Simulation summary

- CaTiO<sub>3</sub> (space group Pm-3m, #221): GGA-PBEsol lowest ω<sub>opt</sub>(Γ) (< 0 if imaginary) -143.9 1/cm
- WTe<sub>2</sub>, isolated sheet: LAK lowest ω<sub>opt</sub>(Γ) (< 0 if imaginary) 120.5 1/cm
- AlCu (space group P-6m2), -1% uniaxial strain along [1-100]: PET-MAD-S 1.6 (machine-learned potential) lowest ω<sub>opt</sub>(Γ) (< 0 if imaginary) 180.8 1/cm
- hexagonal diamond Si (space group P6<sub>3</sub>/mmc, #194), -2.25% biaxial strain in (0001), no Poisson relaxation: modified Tersoff (force field) lowest ω<sub>opt</sub>(Γ) (< 0 if imaginary) 187.7 1/cm
- Sc<sub>3</sub>LaB (space group Pm-3m, #221): RPBE lowest ω<sub>opt</sub>(Γ) (< 0 if imaginary) 46.86 1/cm
- YPb<sub>3</sub> (space group Pm-3m, #221), in the CaPb<sub>3</sub> lattice: GGA-PBEsol lowest ω<sub>opt</sub>(Γ) (< 0 if imaginary) 62.95 1/cm
- La<sub>2</sub>Sc<sub>2</sub>InN<sub>5</sub> (space group C2/m, #12): PET-OMat-S (machine-learned potential) lowest ω<sub>opt</sub>(Γ) (< 0 if imaginary) -142.4 1/cm
- wurtzite CdS (space group P63mc), +6.75% shear strain between [11-20] and [0001]: r²SCAN lowest ω<sub>opt</sub>(Γ) (< 0 if imaginary) 42.30 1/cm
- MgCdZn<sub>2</sub>O<sub>4</sub> (space group Amm2, #38): MACE-MPA-0+D3(BJ) (machine-learned potential) lowest ω<sub>opt</sub>(Γ) (< 0 if imaginary) 38.59 1/cm
- CdZnO<sub>2</sub> (space group P3m1, #156): MACE-MPA-0 (machine-learned potential) lowest ω<sub>opt</sub>(Γ) (< 0 if imaginary) 67.36 1/cm
- anatase TiO2 (space group I41/amd), +3% biaxial strain in the (001) plane: GFN1-xTB (tight binding) lowest ω<sub>opt</sub>(Γ) (< 0 if imaginary) -152.8 1/cm
- L10 AuCu (space group P4/mmm, #123), biaxially strained by +1% in the (001) plane: PET-OMat-S (machine-learned potential) (remark: doubtful: it relaxed to a cell whose proportions differ from the given one's by over 8%) lowest ω<sub>opt</sub>(Γ) (< 0 if imaginary) 151.5 1/cm
- Ba<sub>2</sub>WReO<sub>6</sub> (space group Fm-3m, #225): CHGNet 0.3.0 (machine-learned potential) lowest ω<sub>opt</sub>(Γ) (< 0 if imaginary) -88.73 1/cm
- WMoN<sub>2</sub> (space group P-3m1, #164): GGA-PBE lowest ω<sub>opt</sub>(Γ) (< 0 if imaginary) 131.8 1/cm
- InCuO (space group P-42m, #111): MACE-MPA-0 (machine-learned potential) lowest ω<sub>opt</sub>(Γ) (< 0 if imaginary) -26.18 1/cm
- SnGeO<sub>4</sub> (space group F-43m, #216): rigid-ion Morse (force field) lowest ω<sub>opt</sub>(Γ) (< 0 if imaginary) 86.59 1/cm